First-principles data

When an O atom (bonded to 2 Si at 1.61 to 1.64 Å with an angle of 140°; 3.5 Å from the defect's centre; 0.8 Å into the amorphous SiO2 from the Si/SiO2 interface at the channel's lower face) at a Si dangling bond (backed by three Si) (charge 0; spin moment 1 μB; 0.7 Å into the Si from the Si/SiO2 interface at the channel's lower face) in a stack of ZrO2/SiO2 on Si(001) is calculated with HSE06 ΔSCF (remark: atoms' shifts narrowly missed their lab check; one small model of the interface; the mean of any spin-split line), the ΔBE (O 1s, same atom, with defect minus without) is -0.04 eV.

We ran r2SCAN+rVV10 on a surface O atom (bonded to 2 Sn, and to Ga of the adsorbate; 0.7 Å below the adsorbate-free surface's top heavy atom; one of 2 alike) beside the adsorbed product of the step O-H* + O-GaEt2* → (O)2GaEt* + C2H6 (earlier: GaEt3 binds at O-H and loses Et as C2H6) on hydroxylated rutile SnO₂(110), 4.7 OH_t and 4.7 OH_b per nm² (coverage 0.78 per nm²) (remark: the product may have lower forms) and found that its smallest bond length d(O–Sn) is 2.04 Å, its maximum O–Sn bond length is 2.06 Å and its d(O–Ga_ads) is 2.17 Å.

We ran LAK on r2SCAN geometries on an O atom (bonded to 1 In and 3 Zn; 3.67 Å from the defect) at an O vacancy holding two H (charge 0; as two H on metals; the missing O was bonded to 4 In; nearest metals In at 2.2 Å, In at 2.3 Å, In at 2.4 Å, In at 2.8 Å and Zn at 3.0 Å) in amorphous 2:1:3 indium-gallium-zinc oxide (remark: such values missed their lab check; a learned potential made the glass) and found that its ¹⁷O C_Q is -2.62 MHz.

We ran HSE06 on r2SCAN+rVV10 geometries on HfO₂ (polar orthorhombic Pca2₁) doped with Sc on 6.25% of the cation sublattice and charge-balanced by vacancies on 1.56% of O sites ((001) film at +3% biaxial strain, one quasi-random Hf30Sc2O63 cell, uniform polarization reversal with oxygen crossing the cation planes, through Pbcm) (remark: not checked against measurements) and found that its barrier height for polarization switching is 208.2 meV per formula unit.

We ran HISS on interstitial O near the Al₂O₃/Si(001) interface (0.5 Å into the amorphous Al2O3 from interface 2, the lower (001) face of Si against Al2O3, bonded to 2 Si at charge 0, bonded to 3 Al at charge -2, Fermi level at the VBM of Si, against O2 molecules) (remark: one site in one model; includes a wider rearrangement of the stack; the defect moves or rebonds away from this site; not converged with the cell's size; its depth differs with its charge; not checked against measurements) and found that its ΔEf, charge state -2 is -0.63 eV.

When the conversion of surface-bound BH₃ to surface-bound BH₂ and one H adatom on Mo(110) with acac preadsorbed at an areal density of 2.3 nm⁻² (1.75 nm² cell, acac: acetylacetonate) is calculated with optB88-vdW//rev-vdW-DF2 (remark: the same calculation in rev-vdW-DF2 missed its lab check on clean surfaces' barriers; the layer has a lower arrangement that the search missed; the barrier may be too high, as the path starts above the reactants' lowest state; any barrier to entering the layer is left out), the ETS relative to the gas-phase reactant is -2.11 eV.

We ran HSE06 on the V_O–C_O center in orthorhombic hafnium dioxide (Pca2₁) (charge +1, spin 1/2, on the O site with 4 Hf at a mean 2.18 Å and the O site with 4 Hf at a mean 2.18 Å, about C1 symmetry, nucleus: Hf with 7 O at 2.02 to 2.25 Å, 4.45 Å from the atom with the most spin) (remark: this charge is never the stable one; the electron may be partly the host's own; the isotropic part lacks core polarization) and found that its isotropic component of the ¹⁷⁷Hf hyperfine tensor is 18.4 MHz and its dipolar ¹⁷⁷Hf hyperfine coupling constant T (A∥ = a_iso + 2T) is 1.51 MHz.

We ran RPBE ΔSCF on r2SCAN+rVV10 geometries on a C atom (in C3H9Si; bonded to 3 H and Si) of reacted SiMe3Cl (split into C3H9Si (on Ta) and Cl (on Ta)) on bare Ta(110) (coverage 0.81 per nm²) (remark: not checked against measurements; other products may be lower) and found that its C 1s CLS (reference: C bonded to 3 H and Si in gaseous SiMe3Cl, adsorbate-free surface WF added) is -1.57 eV.

When the Al-Co complex formed by replacing two Cu atoms with one Al and one Co in cubic copper (Fm3̄m) (108-site supercell, 3.57 Å apart, on lattice sites 3.57 Å apart, sharing 4 host neighbours) is calculated with PBEsol on rescaled r2SCAN geometries (remark: the same calculation in r2SCAN missed its lab check on indium's pairs in Cu and Ag), the binding energy Eb (positive values indicate an attractive interaction) is 0.010 eV.

We ran HSE06 on an O dangling bond (backed by one Si) with Cl in place of the O near the interface of SiO2 on Si(001) (model 2) (3.8 Å into the amorphous SiO2 from interface 2) (remark: one site in one model) and found that its total spin moment in charge state 0 is 0.00 μB, its distance from the Cl atom to its nearest bonded neighbor, Si, in the 0 charge state is 2.023 Å and its IAO charge of the Cl atom, charge state 0 is -0.28 e.

When the reaction Si3H8* → SiH3SiH2* + SiH3* on Si-terminated CoSi2(111) precovered with 2.7 Me-amd per nm² (1.49 nm² cell, Me-amd: N,N'-dimethylacetamidinate) is calculated with r2SCAN+rVV10//rev-vdW-DF2 (remark: the same calculation in rev-vdW-DF2 missed its lab check on clean surfaces' barriers; the layer has a lower arrangement that the search missed; the barrier may be too high, as the path starts above the reactants' lowest state; the layer rearranges into a higher form than its reference, and a lower one may exist; the clean surface's cell may differ in width), the TS energy shift, covered minus clean surface, gas-referenced is 0.42 eV.

We ran PBEsol on the band of the bend of OH bonded to Si (mixed with the Si-O stretch of OH bonded to Si; one mode per cell) at the reacting site before the step O-Hf(OMe)3* → O-HfH(OMe)2* + H2C=O (earlier: Hf(OMe)4 monomer binds at O-H and loses OMe as MeOH) on Q³ α-cristobalite SiO₂(101) surface (4.9 SiOH nm⁻²) (1.6 nm² cell) (remark: not checked against measurements; rough, from few k-points) and found that its sum of the two in-plane components of the infrared intensity per cell is 170 km/mol.

When 2H-stacked MoSe₂ (P63/mmc) in which germanium substitutes for 2.08% of the selenium atoms (impurity density 6.7×10²⁰ cm⁻³) (bulk layered crystal, periodic array of neutral dopants, at the undoped r2SCAN+rVV10 lattice, no spin-orbit coupling) is calculated with LAK on r2SCAN+rVV10 geometries (remark: not checked against measurements), the doping-induced shift of the lowest level of the split conduction band edge is -0.031 eV, the spectral weight of the lowest sublevel of the split CBM is 40 %, the doping-induced shift of the second-lowest level of the split conduction band edge is 0.040 eV, the CB-edge spectral weight in the 2nd-lowest split level is 47 %, the doping-induced shift of the third-lowest sublevel of the split conduction band edge is 0.104 eV and the spectral weight of the third-lowest level of the split bottom of the conduction band is 9 %.

We ran LAK with a full core hole on r2SCAN geometries on an O atom (neighbours Ga at 1.85 Å (which has 4 O), Zn at 1.91 Å (4 O), Zn at 2.04 Å (4 O), Zn at 2.09 Å (4 O)) in amorphous oxide of Ga and Zn in the atomic ratio 1:5 (defect-free, quenched sample 5, 1 eV broadening, energy scale calibrated to ZnO's measured peak) (remark: not checked against measurements; a learned potential made the glass) and found that its maximum cross-section σ_max of the 1st of 2 O K-edge absorption peaks is 1.03 Mb and its X-ray absorption cross-section σ at the 2nd of 2 O K-edge peaks is 1.04 Mb.

We ran HSE06 on the Sb_Ga defect in beta-gallia (charge +1, spin 1/2, on the Ga site with 6 O at a mean 2.00 Å, about Cs symmetry, nucleus: O with 3 Ga at 1.89 to 2.12 Å and 1 Sb at 2.17 Å, 2.17 Å from the atom with the most spin, mean of 2 alike) (remark: this charge is never the stable one) and found that its ¹⁷O A-tensor eigenvalue of smallest magnitude is -84.4 MHz, its intermediate-magnitude principal value of the ¹⁷O hyperfine tensor is -84.5 MHz, its oxygen-17 hyperfine interaction tensor eigenvalue farthest from zero is -127 MHz and its core-polarisation term of the isotropic ¹⁷O HFCC is 10.3 MHz.

We ran r²SCAN on the Fe_Y defect in cubic yttrium(III) oxide (Ia3̄) (on the Y site with 6 O neighbours at a mean 2.28 Å, net spin 5 μB at charge 0 and 4 μB at charge -1) (remark: the host also self-traps holes; such energies were too low in their lab check) and found that its vertical emission energy for radiative hole capture at charge state -1 is 1.86 eV and its vertical optical transition energy for hole ionization at q = 0 is 4.00 eV.